Formula	Space group	Functional	Remark	net magnetic moment μ [μ_B/atom]	measured
LiFe5O8	R3m	HSE06	-	0.71	Li0.5Fe2.5O4 (alloy, spinel): saturation moment per atom 0.371 μB (0 K)
TaNi₂B₂	I4/mmm, #139	r²SCAN	the magnetic order is undecided	0.00	-